First-principles data

## CH3C adsorbed on Si-terminated TiSi(210) (axes b < c < a)
RPBE//rev-vdW-DF2 results
remark: the same calculation in rev-vdW-DF2 missed its lab check
E_form using CH4 gas and H2 gas as references: 2.46 eV

## interstitial H2 molecule in 1:4:1 amorphous In-Ga-Zn oxide (ratio In:Ga:Zn), avg. of sites next to voids, EC − EF = 0, ref. H2(g)
r²SCAN results
remark: a learned potential made the glass; not checked against measurements
formation energy of molecular H2 (q = 0): 0.19 eV

## Al(CH3) on the (321) surface of molybdenum
r2SCAN+rVV10//rev-vdW-DF2 results
remark: the same calculation in rev-vdW-DF2 missed its lab check
energy of formation from Al(s), CH4(g) and H2(g): -1.28 eV

## CH2C(C)CHCHC adsorbed on Sc/Si-terminated ScSi(010) (axes c < a < b)
rev-vdW-DF2 results
remark: this method missed its lab check
E_form using CH4 gas and H2 gas as references: 6.68 eV

## COH adsorbed on Si-terminated NiSi2(111)
r2SCAN+rVV10//rev-vdW-DF2 results
remark: the same calculation in rev-vdW-DF2 missed its lab check
E_f [CH4(g)/H2O(g)/H2(g) reference]: 3.21 eV

## NH/MoSi2(110) (tetragonal phase, Mo/Si-terminated)
r2SCAN+rVV10//rev-vdW-DF2 results
remark: the same calculation in rev-vdW-DF2 missed its lab check
E_form using NH3 gas and H2 gas as references: -0.95 eV

## one added water molecule (whole or as two hydroxyls) in amorphous In-Ga-Zn oxide (In:Ga:Zn = 5:1:6), at a site beside a void where it rests at charge 0 as two hydroxyls, with O bonded to Zn at 2.06 Å, In at 2.23 Å, In at 2.42 Å, and O bonded to Zn at 1.93 Å, Zn at 1.98 Å, Zn at 2.13 Å, Fermi level at the conduction band minimum, against water vapour
HSE06 (relaxed in HSE06) results
remark: a learned potential made the glass; not checked against measurements, and a related check on crystals missed; without dispersion; one site in one model
ΔEf (charge 0): -1.49 eV

## F at an interstitial site in amorphous In-Ga-Zn oxide (In:Ga:Zn = 4:2:3 at. ratio), fluoride bridging three In atoms when the charge is -1, In–F bonds 2.25 Å, 2.31 Å and 2.47 Å long, EF at the conduction band bottom, F chemical potential taken from ½F2
r²SCAN results
remark: a learned potential made the glass; not checked against measurements; one site in one model
ΔEf (charge -1): -3.22 eV

## Si(CH3)2(OC(CF3)(CHC(CF3)(O))) on Ir(111)
r2SCAN+rVV10//rev-vdW-DF2 results
remark: the same calculation in rev-vdW-DF2 missed its lab check
formation energy relative to CH4(g), SiH4(g), H2O(g), HF(g) and H2(g): 6.85 eV

## fluorine substituting for oxygen in amorphous indium gallium zinc oxide (In:Ga:Zn = 5:1:3), nearest neighbors of the original O atom: Ga (1.92 Å), Zn (2.14 Å), In (2.26 Å), In (2.28 Å), EF = EC, vs. ½F2 and ½O2
HSE06 (relaxed in HSE06) results
remark: a learned potential made the glass; not checked against measurements; one site in one model
ΔEf (charge +1): -0.66 eV
ΔEf (charge -1): 0.75 eV

## fluorine substituting for oxygen in amorphous indium zinc oxide with In:Zn = 1:5, fourfold oxygen site, Zn–O bonds of 1.95, 1.96, 1.96 and 2.01 Å before substitution, εF at the CBM, ½F2 and ½O2 as references
HSE06 results
remark: a learned potential made the glass; not checked against measurements; one site in one model; includes a lasting rearrangement of the glass
ΔEf (charge -1): 1.87 eV

## CH3CH(CH)OH on the (111) surface of rhodium
r2SCAN+rVV10//rev-vdW-DF2 results
remark: the same calculation in rev-vdW-DF2 missed its lab check; some starts fell apart, so it may be short-lived; the slab's lower magnetic state isn't used
E_f [CH4(g)/H2O(g)/H2(g) reference]: 2.23 eV

## Mo(NH3)F on β-Mo2N(001) with both Mo and N atoms in the terminating layer
RPBE//rev-vdW-DF2 results
remark: the same calculation in rev-vdW-DF2 missed its lab check
formation energy relative to Mo(s), HF(g), NH3(g) and H2(g): -0.23 eV

## F_O in low-density a-InGaZnO4 (4.75 g/cm³), O site, original bond lengths 1.80 Å (Ga), 1.91 Å (Zn), 2.10 Å (Zn), Fermi energy at the CBM, relative to ½F2 and ½O2
r²SCAN results
remark: a learned potential made the glass; not checked against measurements; one site in one model
ΔEf (charge +1): -0.85 eV

## one added water molecule (whole or as two hydroxyls) in amorphous In-Ga-Zn oxide (In:Ga:Zn = 3:1:1), at a site beside a void where it rests at charge 0 as two hydroxyls, with O bonded to Zn at 2.05 Å, In at 2.10 Å, In at 2.53 Å, and O bonded to In at 2.19 Å, In at 2.22 Å, In at 2.33 Å, Fermi level at the conduction band minimum, against water vapour
HISS results
remark: a learned potential made the glass; not checked against measurements, and a related check on crystals missed; without dispersion; one site in one model
ΔEf (charge 0): -0.84 eV

## SiHCl2 on the (110) surface of tungsten
optB88-vdW//rev-vdW-DF2 results
remark: the same calculation in rev-vdW-DF2 missed its lab check; some starts fell apart, so it may be short-lived
E_f [HCl(g)/SiH4(g)/H2(g) reference]: -3.77 eV